At the DFT-LDA level, AgGaOS (R3m) (remark: doubtful: it includes the strain energy of another functional's geometry) shows an enthalpy of formation of -0.75 eV atom⁻¹.

According to r2SCAN0, NiSnI6 (R3) has a calculated bandgap of 2.16 eV.

At the DFT (PBEsol) level, ordered KTa0.5Nb0.5O3 (P4mm) shows an enthalpy of formation of -2.67 eV atom⁻¹.

According to DFT-LDA, ordered Ga0.6Al0.4P (Cm) (-3% [100] uniaxial strain) has a strain energy of 8.929 meV atom⁻¹ and a uniaxial stress (+ tensile, − compressive) of -4.719 GPa.

According to DFT (PBE), Pd3Rh3SbBi5 (Cm) has a shortest Rh–X distance (X in the first shell) of 2.728 Å and a longest Rh bond length in the first coordination shell of 2.928 Å.

At the DFT (PBEsol) level, ScVC2 (R-3m) (+1.5% biaxial strain in the (0001) plane) shows a mean density of states in a window of roughly ±0.2 eV centred on EF of 0.227 states/eV per atom and a ⟨vF⟩ of 3.905 10⁵ m/s.

At the DFT (PBEsol) level, MoRu2Co (P-6m2) shows a magnetic moment per atom of 0.33 Bohr magnetons per atom.

According to SevenNet-0 (machine-learned potential), CaLaTi2O6 (Fm-3m) (at 3 GPa) has an average volume per atom of 11.9 Å³ per atom.